Formula	Symmetry	Theory	Volume [A^3/atom]
ScTaCoSi2	C2/m	SevenNet-l3i5 (machine-learned potential)	15